DFT results

ordered Hf0.5Zr0.5O2 in Pc, substitutional Co impurity at the Hf site, total magnetization (μB): 4 for q = -1, 3 for q = -2 / hybrid DFT (HSE06) (remark: the host also self-traps holes; such values missed their lab check) / emission FWHM at 0 K for hole capture in charge state -2 0.48 eV
β-Ga2O3 in C2/m, vacancy of O next to interstitial H, on the O site with 4 Ga neighbours at a mean 2.01 Å, net spin 0 μB at charge +3 and 1 μB at charge +2, in a metastable form at charge +2 / hybrid DFT (HSE06) (remark: one charge is never the lowest (negative U); the pair isn't bound at some charges; the host also self-traps holes; such values missed their lab check) / emission FWHM at 0 K for hole capture in charge state +2 0.45 eV
gallium phosphide, substitutional Au impurity at the Ga site, total magnetization (μB): 3 for q = +1, 2 for q = 0 / DD-r²SCAN (remark: the spin is unsure; such values missed their lab check) / emission linewidth at 0 K for electron capture by the +1 charge state 0.13 eV
monoclinic hafnium oxide, substitutional Si impurity at the Hf site, spin-polarized, total moment 0 μB at charge state 0 and 1 μB at charge state -1, not the lowest-energy structure but a metastable one at charge state 0 / HISS (remark: one vibration describes it poorly; the host also self-traps holes; such values missed their lab check) / emission FWHM at 0 K for hole capture in charge state -1 0.43 eV
aluminum nitride, substitutional Cd impurity at the Al site, total magnetization (μB): 1 for q = 0, 0 for q = -1 / HISS (remark: such values missed their lab check) / emission linewidth at 0 K for electron capture by the 0 charge state 0.51 eV / emission FWHM at 0 K for hole capture in charge state -1 0.46 eV
germanium, single vacancy adjacent to a substitutional Bi dopant, total magnetization (μB): 1 for q = -2, 0 for q = -3 / DFT (r2SCAN) (remark: depends on the cell's size; one charge would lose its carrier to a band; such values missed their lab check) / emission FWHM at 0 K for hole capture in charge state -3 0.04 eV
cubic diamond (carbon), substitutional Hg dopant, total magnetization (μB): 2 for q = 0, 1 for q = -1 / hybrid DFT (HSE06) (remark: the spin is unsure; such values missed their lab check) / emission linewidth at 0 K for electron capture by the 0 charge state 0.16 eV / emission FWHM at 0 K for hole capture in charge state -1 0.17 eV
4H-silicon carbide in P63mc, interstitial Ag, spin-polarized, total moment 1 μB at charge state 0 and 0 μB at charge state -1, not the lowest-energy structure but a metastable one at charge state 0 / hybrid DFT (HSE06) (remark: one charge is never the lowest (negative U); such values missed their lab check) / emission linewidth at 0 K for electron capture by the 0 charge state 0.37 eV / emission FWHM at 0 K for hole capture in charge state -1 0.41 eV
IGZO in P2/m, O vacancy adjacent to a substitutional Li impurity at the Zn site, ordered cations, at the O site with nearest neighbours 3 In + 1 Zn (d_avg = 2.12 Å), spin moment 1 μB in the 0 charge state and 0 μB in the -1 charge state / DFT (r2SCAN) (remark: one charge is never the lowest (negative U); one charge would lose its carrier to a band; such values missed their lab check) / emission FWHM at 0 K for hole capture in charge state -1 0.42 eV
α-quartz silica, substitutional Ir impurity at the Si site, total magnetization (μB): 1 for q = +2, 0 for q = +1 / HISS (remark: such values missed their lab check) / emission linewidth at 0 K for electron capture by the +2 charge state 0.55 eV
gallium arsenide, As vacancy adjacent to a substitutional Si impurity at the Ga site, total magnetization (μB): 1 for q = +1, 0 for q = 0 / DFT (r2SCAN) (remark: one charge is never the lowest (negative U); such values missed their lab check) / emission linewidth at 0 K for electron capture by the +1 charge state 0.17 eV
gallium nitride, substitutional Mo impurity at the Ga site, total magnetization (μB): 1 for q = +2, 2 for q = +1 / DFT (r2SCAN) (remark: such values missed their lab check) / emission linewidth at 0 K for electron capture by the +2 charge state 0.45 eV
silicon, interstitial H adjacent to a substitutional S dopant, total magnetization (μB): 0 for q = +1, 1 for q = 0 / DFT (r2SCAN) (remark: depends on the cell's size; such values missed their lab check) / emission FWHM at 0 K for hole capture in charge state 0 0.07 eV
rutile TiO2 in P42/mnm, Ag on Ti's site, net spin 1 μB at charge -2 and 0 μB at charge -3 / HISS (remark: depends on the cell's size; the host also self-traps holes; such values missed their lab check) / emission FWHM at 0 K for hole capture in charge state -3 0.49 eV
sapphire (alumina), interstitial Rh, spin-polarized, total moment 0 μB at charge state +3 and 1 μB at charge state +2, not the lowest-energy structure but a metastable one at charge state +2 / DD-r²SCAN (remark: such values missed their lab check) / emission linewidth at 0 K for electron capture by the +3 charge state 0.88 eV / emission FWHM at 0 K for hole capture in charge state +2 0.81 eV
beta-silicon nitride, interstitial O adjacent to interstitial H, spin-polarized, total moment 1 μB at charge state -2 and 0 μB at charge state -3, not the lowest-energy structure but a metastable one at charge state -2 / DD-r²SCAN (remark: one charge is never the lowest (negative U); the pair isn't bound at some charges; such values missed their lab check) / emission linewidth at 0 K for electron capture by the -2 charge state 0.82 eV / emission FWHM at 0 K for hole capture in charge state -3 0.62 eV
zinc-blende Si0.5Ge0.5 in F-43m, substitutional N impurity at the Si site, atomically ordered alloy, net magnetization 0 μB/cell (q = +1), 1 μB/cell (q = 0) / HISS (remark: such values missed their lab check) / emission linewidth at 0 K for electron capture by the +1 charge state 0.08 eV / emission FWHM at 0 K for hole capture in charge state 0 0.08 eV
monoclinic zirconia in P21/c, substitutional Re impurity at the Zr site, total magnetization (μB): 2 for q = +1, 3 for q = 0 / hybrid DFT (HSE06) (remark: a lower electronic state was found; the host also self-traps holes; such values missed their lab check) / emission FWHM at 0 K for hole capture in charge state 0 0.45 eV